At the r2SCAN+rVV10 level, BaSrRhCu (No. 160) shows a first-neighbor distance r(Rh–Cu) of 2.48 Å, a first-neighbor distance r(Sr–Cu) of 3.13 Å and a first-neighbor distance r(Ba–Rh) of 3.22 Å. At the r2SCAN+rVV10 level, CaGa2Br8 (No. 12) shows a first-neighbor distance r(Ga–Br) of 2.29 Å and a first-neighbor distance r(Ca–Br) of 2.89 Å. According to DFT (r2SCAN), BaGe2O2N2 (No. 60) has a first-neighbor distance r(Ge–O) of 1.73 Å, a first-neighbor distance r(Ge–N) of 1.84 Å and a first-neighbor distance r(Ba–O) of 2.80 Å. At the DFT (r2SCAN) level, CoAl3 (No. 12) shows a first-neighbor distance r(Co–Al) of 2.31 Å. At the DFT (r2SCAN) level, ScHfGe4 (No. 38) shows a closest Ge–Ge contact distance of 2.54 Å, a first-neighbor distance r(Hf–Ge) of 2.77 Å and a first-neighbor distance r(Sc–Ge) of 2.78 Å. According to DFT (r2SCAN), Rh4CuIn3 (No. 123) has a first-neighbor distance r(Rh–Cu) of 2.70 Å and a first-neighbor distance r(Rh–In) of 2.70 Å. At the DFT (r2SCAN) level, CaAgF3 (Cmmm) shows a first-neighbor distance r(Ca–F) of 2.24 Å and a first-neighbor distance r(Ag–F) of 2.27 Å. According to r2SCAN+rVV10, Cs6K3AlBi4 (P63/mmc) has a first-neighbor distance r(Al–Bi) of 2.73 Å, a first-neighbor distance r(K–Bi) of 3.63 Å and a first-neighbor distance r(Cs–K) of 3.81 Å. At the DFT (r2SCAN) level, Ta2NbGe (No. 63) shows a first-neighbor distance r(Ta–Ge) of 2.61 Å and a first-neighbor distance r(Nb–Ge) of 2.72 Å. At the DFT (r2SCAN) level, NiPd6Au5 (No. 71) shows a first-neighbor distance r(Pd–Au) of 2.73 Å and a first-neighbor distance r(Ni–Pd) of 2.74 Å. At the r2SCAN+rVV10 level, ordered NbSe0.5S1.5 (No. 156) shows a first-neighbor distance r(Nb–S) of 2.47 Å and a first-neighbor distance r(Nb–Se) of 2.60 Å. At the r2SCAN+rVV10 level, C9H10ClNO5S (No. 2) shows a first-neighbor distance r(H–O) of 1.02 Å, a first-neighbor distance r(C–H) of 1.08 Å, a first-neighbor distance r(C–O) of 1.22 Å, a first-neighbor distance r(O–N) of 1.23 Å, a closest C–C contact distance of 1.38 Å and a first-neighbor distance r(O–S) of 1.52 Å.